First-principles data

1. Cd2Te5Tl5 (C2/m): G0W0@r2SCAN G0W0 band narrowing at the Fermi level (r2SCAN starting point) -2 %, G0W0 occupied bandwidth (r2SCAN starting point) 6.74 eV, quasiparticle renormalization factor Z at E_F from G₀W₀ on top of r²SCAN 0.693
2. AgGaTe2 (I-42d), gap: HSE06, wavelength: 589, thickness: 500: r2SCAN with spin-orbit coupling, by independent particles and with the shift to HSE06's gap variation of the optical absorption onset with polarisation (SOC included) 0.08 eV, α at 589 nm with spin–orbit interaction 10.16 per μm, maximum theoretical photovoltaic efficiency of a 500 nm thick absorber layer including spin-orbit coupling 28.6 %, IPA optical dielectric constant including spin-orbit interaction 9.32
3. BaGaGe (P63/mmc): r2SCAN meta-GGA spin polarization P of the electric current (P < 0 for minority spin) 0.00 %, smallest principal value of the plasma frequency tensor 2.29 eV, ħω_p (largest principal component) 3.57 eV, ρλ product 24.6 10⁻¹⁶ Ω m², ρλ figure of merit along the optimum axis 20.0 10⁻¹⁶ Ω m², resistivity × electron MFP, worst axis 46.4 10⁻¹⁶ Ω m²
4. Fe11TbW (Imm2): r2SCAN meta-GGA formation energy per atom 0.05 eV atom⁻¹
5. Ag2CdSeSiTe3 (P1): HSE06 hybrid DFT calculated minimum direct band gap 1.54 eV
6. Li4Fe(As3O9)2·4H2O (P-1): r2SCAN+U (remark: the magnetic order is undecided) largest local moment 3.47 μB, μ_0M 0.10 T, magnetic energy difference ΔE = E_other − E_FM (lowest-energy other order) 0.0 meV per magnetic atom
7. In2TeO6 (P321), (10-11) surface: r2SCAN meta-GGA (remark: may be polar) surface energy γ 1.34 J m-2
8. ordered Mg0.5Cd0.5Te (P-4m2): HSE06 hybrid DFT calculated energy band gap 2.31 eV